aqueous equilibrium [MoO<sub>3</sub>(OH)]⁻ + C<sub>4</sub>H<sub>6</sub>O<sub>5</sub> ⇌ [MoO<sub>2</sub>(C<sub>4</sub>H<sub>4</sub>O<sub>5</sub>)(OH)(H<sub>2</sub>O)]⁻, ligand, in any protonation state: L-malate; r2SCAN-D4/SMD//B3LYP-D4 with no outer waters (remark: not checked against measurements, and ωB97M-V/SMD's mean absolute error on binding constants is 9.3 log units); log10(K<sub>eq</sub>) at T = 25 °C 4.0
aqueous-phase conversion of [Hf(C<sub>3</sub>H<sub>2</sub>O<sub>4</sub>)(OH)<sub>4</sub>]²⁻ to [Hf(C<sub>3</sub>H<sub>2</sub>O<sub>4</sub>)<sub>2</sub>(OH)<sub>2</sub>]²⁻ with uptake of one C<sub>3</sub>H<sub>4</sub>O<sub>4</sub> and release of 2 H<sub>2</sub>O, ligand, in any protonation state: malonate; ωB97M-V/SMD//B3LYP-D4 with no outer waters (remark: not checked against measurements, and ωB97M-V/SMD's mean absolute error on binding constants is 9.3 log units); log10(K<sub>eq</sub>) at T = 25 °C 15.0; standard Gibbs free energy change for the reaction at 25 °C -85.9 kJ/mol
[Sn(H<sub>3</sub>SiO<sub>4</sub>)(OH)<sub>3</sub>(H<sub>2</sub>O)<sub>2</sub>](aq) + H<sub>4</sub>SiO<sub>4</sub>(aq) = [Sn(H<sub>3</sub>SiO<sub>4</sub>)<sub>2</sub>(OH)<sub>2</sub>(H<sub>2</sub>O)<sub>2</sub>](aq) + H<sub>2</sub>O, ligand, in any protonation state: silicate; LC-ωPBE-D3(BJ)/SMD//B3LYP-D4 with no outer waters (remark: not checked against measurements, and ωB97M-V/SMD's mean absolute error on binding constants is 9.3 log units); log10(K<sub>eq</sub>) at T = 25 °C 3.6
[WO<sub>2</sub>(C<sub>2</sub>HO<sub>4</sub>)(C<sub>2</sub>H<sub>2</sub>O<sub>4</sub>)(OH)(H<sub>2</sub>O)](aq) + C<sub>2</sub>H<sub>2</sub>O<sub>4</sub>(aq) = [WO<sub>2</sub>(C<sub>2</sub>HO<sub>4</sub>)<sub>2</sub>(C<sub>2</sub>H<sub>2</sub>O<sub>4</sub>)(H<sub>2</sub>O)](aq) + H<sub>2</sub>O, ligand, in any protonation state: oxalate; r2SCAN-D4/SMD//B3LYP-D4 with 12 explicit outer waters (remark: not checked against measurements, and ωB97M-V/SMD's mean absolute error on binding constants is 2.5 log units; a species may have a lower form); log10(K<sub>eq</sub>) at T = 25 °C -3.3
aqueous complex formation ([Zr(OH)<sub>2</sub>(H<sub>2</sub>O)<sub>6</sub>]^2+ + C<sub>6</sub>H<sub>5</sub>NO<sub>2</sub> = [Zr(C<sub>6</sub>H<sub>4</sub>NO<sub>2</sub>)(OH)(H<sub>2</sub>O)<sub>5</sub>]^2+ + 2 H<sub>2</sub>O), ligand, in any protonation state: picolinate; r2SCAN-D4/SMD//B3LYP-D4 with 12 explicit outer waters (remark: not checked against measurements, and ωB97M-V/SMD's mean absolute error on binding constants is 2.5 log units); log10(K<sub>eq</sub>) at T = 25 °C 3.7
formation of [Sb(H<sub>2</sub>PO<sub>4</sub>)(OH)<sub>5</sub>]⁻ and H<sub>2</sub>O from [Sb(OH)<sub>6</sub>]⁻ and H<sub>3</sub>PO<sub>4</sub> in aqueous media, ligand, in any protonation state: phosphate; PBE0-D3(BJ)/SMD//B3LYP-D4 with no outer waters (remark: not checked against measurements, and ωB97M-V/SMD's mean absolute error on binding constants is 9.3 log units); log10(K<sub>eq</sub>) at T = 25 °C 8.7
reaction of [Hf(C<sub>2</sub>H<sub>3</sub>O<sub>2</sub>)(OH)(H<sub>2</sub>O)<sub>4</sub>]²⁺ with C<sub>2</sub>H<sub>4</sub>O<sub>2</sub> in water to give [Hf(C<sub>2</sub>H<sub>3</sub>O<sub>2</sub>)<sub>2</sub>(H<sub>2</sub>O)<sub>4</sub>]²⁺ and H<sub>2</sub>O, ligand, in any protonation state: acetate; r2SCAN-D4/SMD//B3LYP-D4 with 12 explicit outer waters (remark: not checked against measurements, and ωB97M-V/SMD's mean absolute error on binding constants is 2.5 log units); log10(K<sub>eq</sub>) at T = 25 °C 3.8
[Pt(OH)<sub>4</sub>(H<sub>2</sub>O)<sub>2</sub>](aq) + C<sub>2</sub>H<sub>4</sub>O<sub>2</sub>(aq) = [Pt(C<sub>2</sub>H<sub>3</sub>O<sub>2</sub>)(OH)<sub>3</sub>(H<sub>2</sub>O)<sub>2</sub>](aq) + H<sub>2</sub>O, ligand, in any protonation state: acetate; r2SCAN-D4/SMD//B3LYP-D4 with 12 explicit outer waters (remark: not checked against measurements, and ωB97M-V/SMD's mean absolute error on binding constants is 2.5 log units); log10(K<sub>eq</sub>) at T = 25 °C 5.3
formation of [Ge(C<sub>6</sub>H<sub>5</sub>O)(OH)<sub>4</sub>]⁻ and H<sub>2</sub>O from [Ge(OH)<sub>5</sub>]⁻ and C<sub>6</sub>H<sub>6</sub>O in aqueous media, ligand, in any protonation state: phenolate; ωB97M-V/SMD//B3LYP-D4 with 12 explicit outer waters (remark: not checked against measurements, and ωB97M-V/SMD's mean absolute error on binding constants is 2.5 log units); log10(K<sub>eq</sub>) at T = 25 °C 1.0; standard Gibbs free energy change for the reaction at 25 °C -5.9 kJ/mol
aqueous equilibrium [MoO3(HPO4)]²⁻ + H3PO4 + H2O ⇌ [MoO2(HPO4)(H2PO4)(OH)(H2O)]²⁻, ligand, in any protonation state: phosphate; ωB97M-V/SMD//B3LYP-D4 with 12 explicit outer waters (remark: not checked against measurements, and ωB97M-V/SMD's mean absolute error on binding constants is 2.5 log units); log10(K<sub>eq</sub>) at T = 25 °C 2.0; standard Gibbs free energy change for the reaction at 25 °C -11.2 kJ/mol
aqueous complex formation ([Zr(OH)<sub>2</sub>(H<sub>2</sub>O)<sub>6</sub>]^2+ + C<sub>4</sub>H<sub>6</sub>O<sub>5</sub> = [Zr(C<sub>4</sub>H<sub>4</sub>O<sub>5</sub>)(H<sub>2</sub>O)<sub>5</sub>]^2+ + 3 H<sub>2</sub>O), ligand, in any protonation state: L-malate; LC-ωPBE-D3(BJ)/SMD//B3LYP-D4 with no outer waters (remark: not checked against measurements, and ωB97M-V/SMD's mean absolute error on binding constants is 9.3 log units); log10(K<sub>eq</sub>) at T = 25 °C 9.7
Ti(OH)<sub>4</sub>(H<sub>2</sub>O)<sub>2</sub> + C<sub>6</sub>H<sub>15</sub>NO<sub>3</sub> = Ti(C<sub>6</sub>H<sub>13</sub>NO<sub>3</sub>)(OH)<sub>2</sub> + 4 H<sub>2</sub>O (aqueous), ligand, in any protonation state: triethanolamine; DLPNO-CCSD(T)/CBS//B3LYP-D4 plus ωB97M-V/SMD solvation with no outer waters (remark: not checked against measurements, and ωB97M-V/SMD's mean absolute error on binding constants is 9.3 log units); log10(K<sub>eq</sub>) at T = 25 °C 17.2
reaction of [TiO(H<sub>2</sub>O)<sub>5</sub>]²⁺ with C<sub>9</sub>H<sub>7</sub>NO in water to give [TiO(C<sub>9</sub>H<sub>7</sub>NO)(H<sub>2</sub>O)<sub>4</sub>]²⁺ and H<sub>2</sub>O, ligand, in any protonation state: 8-hydroxyquinolinate; r2SCAN-D4/SMD//B3LYP-D4 with no outer waters (remark: not checked against measurements, and ωB97M-V/SMD's mean absolute error on binding constants is 9.3 log units); log10(K<sub>eq</sub>) at T = 25 °C 6.0
aqueous ligand exchange reaction [Ge(C<sub>2</sub>H<sub>4</sub>NO<sub>2</sub>)(OH)<sub>5</sub>]²⁻ + C<sub>2</sub>H<sub>5</sub>NO<sub>2</sub> → [Ge(C<sub>2</sub>H<sub>4</sub>NO<sub>2</sub>)<sub>2</sub>(OH)<sub>4</sub>]²⁻ + H<sub>2</sub>O, ligand, in any protonation state: glycinate; PBE0-D3(BJ)/SMD//B3LYP-D4 with no outer waters (remark: not checked against measurements, and ωB97M-V/SMD's mean absolute error on binding constants is 9.3 log units); log10(K<sub>eq</sub>) at T = 25 °C 2.3
the aqueous equilibrium [Sn(H2PO4)(OH)3(H2O)2] + H3PO4 ⇌ [Sn(H2PO4)2(OH)2(H2O)2] + H2O, ligand, in any protonation state: phosphate; ωB97M-V/C-PCM//B3LYP-D4 with no outer waters (remark: not checked against measurements, and ωB97M-V/SMD's mean absolute error on binding constants is 9.3 log units); log10(K<sub>eq</sub>) at T = 25 °C 9.6
aqueous ligand exchange reaction [Ti(PO<sub>4</sub>)(OH)<sub>3</sub>(H<sub>2</sub>O)]²⁻ + H<sub>3</sub>PO<sub>4</sub> → [Ti(HPO<sub>4</sub>)<sub>2</sub>(OH)<sub>2</sub>(H<sub>2</sub>O)]²⁻ + H<sub>2</sub>O, ligand, in any protonation state: phosphate; ωB97M-V/SMD//B3LYP-D4 with 12 explicit outer waters (remark: not checked against measurements, and ωB97M-V/SMD's mean absolute error on binding constants is 2.5 log units); log10(K<sub>eq</sub>) at T = 25 °C 7.0; standard Gibbs free energy change for the reaction at 25 °C -40.1 kJ/mol
aqueous complex formation ([Hf(OH)<sub>2</sub>(H<sub>2</sub>O)<sub>6</sub>]^2+ + C<sub>6</sub>H<sub>5</sub>NO<sub>2</sub> = [Hf(C<sub>6</sub>H<sub>4</sub>NO<sub>2</sub>)(OH)(H<sub>2</sub>O)<sub>5</sub>]^2+ + 2 H<sub>2</sub>O), ligand, in any protonation state: picolinate; r2SCAN-D4/SMD//B3LYP-D4 with 12 explicit outer waters (remark: not checked against measurements, and ωB97M-V/SMD's mean absolute error on binding constants is 2.5 log units); log10(K<sub>eq</sub>) at T = 25 °C 5.2
binding of neutral C4H6O6 to [WO(OH)3(H2O)2] in water yielding [WO(C4H4O6)(OH)(H2O)] and 3 H2O, ligand, in any protonation state: L-tartrate; r2SCAN-D4/SMD//B3LYP-D4 with no outer waters (remark: not checked against measurements, and ωB97M-V/SMD's mean absolute error on binding constants is 9.3 log units); log10(K<sub>eq</sub>) at T = 25 °C 5.4
the aqueous equilibrium [WO4]²⁻ + C7H6O3 ⇌ [WO2(C7H4O3)(OH)2]²⁻, ligand, in any protonation state: salicylate; r2SCAN-D4/SMD//B3LYP-D4 with no outer waters (remark: not checked against measurements, and ωB97M-V/SMD's mean absolute error on binding constants is 9.3 log units); log10(K<sub>eq</sub>) at T = 25 °C 4.2
[TeO(OH)<sub>2</sub>(H<sub>2</sub>O)<sub>2</sub>](aq) + H<sub>3</sub>PO<sub>4</sub>(aq) = [Te(H<sub>2</sub>PO<sub>4</sub>)(OH)<sub>3</sub>(H<sub>2</sub>O)](aq) + H<sub>2</sub>O, ligand, in any protonation state: phosphate; PBE0-D3(BJ)/SMD//B3LYP-D4 with 12 explicit outer waters (remark: not checked against measurements, and ωB97M-V/SMD's mean absolute error on binding constants is 2.5 log units); log10(K<sub>eq</sub>) at T = 25 °C -1.1
the aqueous equilibrium [Pt(OH)4(H2O)2] + C3H4O4 ⇌ [Pt(C3H2O4)(OH)2(H2O)2] + 2 H2O, ligand, in any protonation state: malonate; ωB97M-V/SMD//B3LYP-D4 with 12 explicit outer waters (remark: not checked against measurements, and ωB97M-V/SMD's mean absolute error on binding constants is 2.5 log units); log10(K<sub>eq</sub>) at T = 25 °C 9.2; standard Gibbs free energy change for the reaction at 25 °C -52.4 kJ/mol
aqueous equilibrium [Zr(OH)4(H2O)2] + H3P2O7⁻ + H⁺ ⇌ [Zr(P2O7)(H2O)6], ligand, in any protonation state: pyrophosphate; ωB97M-V/SMD//B3LYP-D4 with 12 explicit outer waters (remark: not checked against measurements, and ωB97M-V/SMD's mean absolute error on binding constants is 2.5 log units; a species often fell apart among outer waters); log10(K<sub>eq</sub>) at T = 25 °C 17.7; standard Gibbs free energy change for the reaction at 25 °C -101.2 kJ/mol
[RuO(OH)<sub>4</sub>](aq) + C<sub>3</sub>H<sub>4</sub>O<sub>4</sub>(aq) = [RuO<sub>2</sub>(C<sub>3</sub>H<sub>3</sub>O<sub>4</sub>)(OH)(H<sub>2</sub>O)](aq) + H<sub>2</sub>O, ligand, in any protonation state: malonate; PBE0-D3(BJ)/SMD//B3LYP-D4 with 12 explicit outer waters (remark: not checked against measurements, and ωB97M-V/SMD's mean absolute error on binding constants is 2.5 log units; a structure keeps a stray imaginary mode); log10(K<sub>eq</sub>) at T = 25 °C 4.7
[NbO(H<sub>2</sub>PO<sub>4</sub>)(OH)<sub>2</sub>(H<sub>2</sub>O)<sub>2</sub>](aq) + H<sub>3</sub>PO<sub>4</sub>(aq) = [NbO(H<sub>2</sub>PO<sub>4</sub>)<sub>2</sub>(OH)(H<sub>2</sub>O)<sub>2</sub>](aq) + H<sub>2</sub>O, ligand, in any protonation state: phosphate; ωB97M-V/SMD//B3LYP-D4 with no outer waters (remark: not checked against measurements, and ωB97M-V/SMD's mean absolute error on binding constants is 9.3 log units); log10(K<sub>eq</sub>) at T = 25 °C 6.1; standard Gibbs free energy change for the reaction at 25 °C -35.0 kJ/mol